| Compound | Space group | Case | expt. | Method | Calculated smallest direct gap [eV] |
|---|---|---|---|---|---|
| GaAl2Sb3 | P31m | - | - | r2SCAN | 0.855 |
| triclinic Bi$_{3}$SbS$_{4}$Br$_{4}$ | P1 | -1.2% biaxial strain in the (100) plane | - | B1WC | 2.448 |
| SrTiO3 | R-3 | +3% biaxial strain in the (10-10) plane | unstrained SrTiO3 (cubic perovskite, Pm-3m): smallest direct gap 3.75 eV (Γ-Γ) | HSE06 | 5.280 |
| cubic Ba$_{2}$GaNbO$_{6}$ | Fm$\bar{3}$m | - | - | evGW@r2SCAN | 5.574 |